Calculated properties

Task: estimate the transition-state theory on HSE06-D3(BJ)//r2SCAN+rVV10 result for an inhibitor layer of octylphosphonic acid (bound by OctPO3H2 → OctPO3H2*) on amorphous Al2O3 with 7.2 OH per nm² (1.11 nm² cell, 0.9 molecules per nm²) (remark: r2SCAN+rVV10 missed its lab check on layers' densities and losses; one patch of a glass that a learned potential made; some protons have moved; the slab has a lower form).
Answer: log10(k_des/s⁻¹) for molecular desorption at 150 °C -8.9, log10(k_des/s⁻¹) for molecular desorption at 250 °C -2.9, log10(k_des/s⁻¹) for molecular desorption at 350 °C 1.2 and log10(k_des/s⁻¹) for molecular desorption at 450 °C 4.2

Q: What does transition-state theory on rev-vdW-DF2//r2SCAN+rVV10 give for H2 adsorbed on methylated amorphous SiO2 (a model of SiOCH), with 2.8 Si-CH3 and 1.4 OH per nm², carrying the product of Ru(chd)(CO)3 → Ru(chd)(CO)2* + CO (1.45 nm² cell) (remark: not checked against measurements; one patch of a glass that a learned potential made; the slab may have a lower form)?
A: The log10(k_des/s⁻¹) for molecular desorption at 150 °C is 12.2, the log10(k_des/s⁻¹) for molecular desorption at 250 °C is 12.2, the log10(k_des/s⁻¹) for molecular desorption at 350 °C is 12.2 and the log10(k_des/s⁻¹) for molecular desorption at 450 °C is 12.2.

Q: What does transition-state theory on r2SCAN+rVV10 give for bis(tert-butylimido)bis(dimethylamido)molybdenum adsorbed on a full inhibitor layer of butanal (bound by butanal → C4H7O* + ½ H2; 4.0 per nm²) on bare W(110) (1.48 nm² cell) (remark: not checked against measurements; with estimated vibrations)?
A: The log10(k_des/s⁻¹) for molecular desorption at 150 °C is 12.3.

Q: What does transition-state theory on rev-vdW-DF2//r2SCAN+rVV10 give for tricarbonyl(2,3-dimethylbutadiene)ruthenium adsorbed on a full inhibitor layer of butanal (bound by butanal → C4H7O* + ½ H2; 3.8 per nm²), less one molecule per cell, on Ru (0001), bare (1.57 nm² cell) (remark: not checked against measurements; it binds more strongly between the inhibitors; with estimated vibrations)?
A: The log10(k_des/s⁻¹) for molecular desorption at 150 °C is 11.8.

Q: What does transition-state theory on HSE06-D3(BJ)//r2SCAN+rVV10 give for PH3 adsorbed on H-terminated Si0.5Ge0.5(100)-(2×1) (one H per dimer atom) (1.22 nm² cell) (remark: not checked against measurements; one random arrangement of the alloy)?
A: The log10(k_des/s⁻¹) for molecular desorption at 150 °C is 11.5, the log10(k_des/s⁻¹) for molecular desorption at 250 °C is 12.1, the log10(k_des/s⁻¹) for molecular desorption at 350 °C is 12.4 and the log10(k_des/s⁻¹) for molecular desorption at 450 °C is 12.6.

Q: What does transition-state theory on ωB97M-V//r2SCAN+rVV10 give for tetraisopropoxohafnium adsorbed on a full inhibitor layer of acetic acid (bound by AcOH + NH2* → C2H3O2* + NH3; 4.3 per nm²) on amorphous Si3N4 with 4.3 NH2 and 4.3 NH per nm² (1.16 nm² cell) (remark: not checked against measurements; crowded by its periodic images; one patch of a glass that a learned potential made; the slab has a lower form; with estimated vibrations)?
A: The log10(k_des/s⁻¹) for molecular desorption at 150 °C is 8.7 and the log10(k_des/s⁻¹) for molecular desorption at 250 °C is 11.6.

Q: What does transition-state theory on optB88-vdW//r2SCAN+rVV10 give for (dimethylamino)trimethylsilane adsorbed on (2×1)-reconstructed Si(100) with each dimer capped by one NH2 and one H (NH2 groups all on the same side of the row) (1.18 nm² cell) (remark: not checked against measurements)?
A: The log10(k_des/s⁻¹) for molecular desorption at 150 °C is 10.3, the log10(k_des/s⁻¹) for molecular desorption at 250 °C is 11.7, the log10(k_des/s⁻¹) for molecular desorption at 350 °C is 12.6 and the log10(k_des/s⁻¹) for molecular desorption at 450 °C is 13.2.

Task: estimate the transition-state theory on HSE06-D3(BJ)//r2SCAN+rVV10 result for a full inhibitor layer of diethyl sulfide (bound by Et2S → Et2S*) on a-HfO2 (6.7 OH/nm²) (1.19 nm² cell, 2.5 molecules per nm²) (remark: r2SCAN+rVV10 missed its lab check on layers' densities and losses; one patch of a glass that a learned potential made; this layer may not form).
Answer: log10(k_des/s⁻¹) for molecular desorption at 150 °C 8.0, log10(k_des/s⁻¹) for molecular desorption at 250 °C 9.7, log10(k_des/s⁻¹) for molecular desorption at 350 °C 10.9 and log10(k_des/s⁻¹) for molecular desorption at 450 °C 11.7